Simulation summary

At the G0W0@r2SCAN level, manganese aluminate spinel (start: r²SCAN) shows a band gap by G0W0 from r2SCAN of 5.31 eV, a least direct gap within one spin by G0W0 from r2SCAN of 5.31 eV, a splitting of the conduction edge between the spins by G0W0 from r2SCAN of 0.00 eV and a splitting of the valence edge between the spins by G0W0 from r2SCAN of 0.00 eV.